Crystal	Symmetry	Case	Functional	Result	experimental value
zinc tantalate	Imm2, no. 44	-	HSE06	calculated direct band gap 4.54 eV; calculated band gap including spin-orbit coupling 4.42 eV; theoretical density 8.01 g cm⁻³; energy above the convex hull of competing phases 43 meV/atom	ZnTa2O6 (Pbcn): band gap 4.36 eV
Bi8In3Nb4BO28	P2/m, no. 10	spin polarization neglected	HSE06	ΔE_f -1.67 eV atom⁻¹	-